Simulation summary

Compound & Case & Theory & Remark & O K-edge XANES peak height (absolute cross section, peak 1 of 4) [Mb] & O K-edge XANES peak height (absolute cross section, 2nd of 4 peaks) [Mb] & Photoabsorption cross-section σ at the 3rd of 4 O K-edge peaks [Mb] & Absolute height of the 4th of 4 oxygen K-edge XAS peaks [Mb] \\
\hline
amorphous phase of InGaZnO$_4$ (3 K/ps quench) & O atom (neighbours Zn at 1.94 Å (which has 4 O), In at 2.07 Å (6 O), In at 2.10 Å (6 O)), defect-free, melt-quenched sample 3, broadened by 1 eV, energy scale aligned to the experimental peak of ZnO & r²SCAN with a full core hole & not checked against measurements; a learned potential made the glass & 0.90 & 0.88 & 0.64 & 0.36 \\